At the r2SCAN meta-GGA level, tetragonal Zr3Au2 (space group I4/mmm, #139) shows a density of 10.75 g/cm³, a mean distance to the nearest neighbour of 2.922 Å, a lattice constant a of 3.500 Å, a lattice constant c of 16.84 Å and a mean distance from the Zr site to its 14 nearest neighbours of 3.241 Å.

At the DFT (PBEsol) level, Ni8Li3ZnGe4 (space group I4/mmm) shows a density of 7.562 g/cm³, a mean distance to the nearest neighbour of 2.447 Å, a lattice constant a of 5.882 Å, a lattice constant c of 10.74 Å and a mean distance from the Ni site to its 14 nearest neighbours of 2.640 Å.